First-principles data

| Crystal | System | Theory | Remark | Calculated E_gap (counting any defect levels) [eV] |
|---|---|---|---|---|
| polar orthorhombic Hf₀.₅Zr₀.₅O₂ (space group Pca2_1) with 12.5% of the cations replaced by Ga and 12.5% by Nb | zero external stress, random alloy modelled by one Hf₁₂Zr₁₂Ga₄Nb₄O₆₄ SQS | r2SCAN+rVV10 | not checked against measurements | 3.41 |
| silicon-doped HfO₂, antipolar orthorhombic phase (Pbca), dopant concentration 6.25% of cation sites | polar-phase (001) in-plane lattice, ε∥ = 0%, this phase in its lowest-energy epitaxial orientation, single quasirandom Hf₃₀Si₂O₆₄ supercell | HSE06 on r2SCAN+rVV10 geometries | not checked against measurements | 5.48 |
| P42/nmc-phase Hf₀.₇₅Zr₀.₂₅O₂ with 1.56% O-site vacancies left uncompensated | zero external stress, random alloy modelled by one Hf₂₄Zr₈O₆₃ SQS | HSE06 on r2SCAN+rVV10 geometries | not checked against measurements | 2.31 |
| zincblende GaN with 25% Sb cation substitution | zero external stress, random alloy modelled by one Ga₃₆Sb₁₂N₄₈ SQS | DFT-LDA | the same calculation in HSE06 missed its lab check | 0.55 |